Calculated properties

RuSiSnY₂ [C2/m, #12] by r²SCAN → electrons per atom (filled shells, Y 4d) 2.1, band centre from the Fermi level (filled shells, Y 4d) -2.20 eV, electrons per atom (filled shells, Ru 4d) 7.5, band centre from the Fermi level (filled shells, Ru 4d) -2.34 eV, electrons per atom (filled shells, Sn 5s) 1.3, band centre from the Fermi level (filled shells, Sn 5s) -7.78 eV
marcasite-type osmium diphosphide by r²SCAN → field gradient Vzz (P) -7.25 ×10²¹ V/m², field gradient's asymmetry (P) 0.56
Na₂Nb₄O₁₁ [Cc, #9] by r²SCAN → bulk modulus 132 GPa
aluminum vanadate (AlVO₄) [P6₃mc, #186] by HSE → calculated band gap 4.95 eV